Computed values

[optPBE-vdW] Nb2SiGeSe2 [P-4m2] (remark: doubtful: the reference from which the result counts may be unsound): energy of mixing from NbSiSe and NbGeSe in the P4/nmm structure = 0.265 meV/atom
[DFT-LDA] ordered NbSi0.75Ge0.25Se [I-42m] (remark: doubtful: it includes the strain energy of another functional's geometry): energy of mixing from NbSiSe and NbGeSe in the P4/nmm structure = 5.046 meV/atom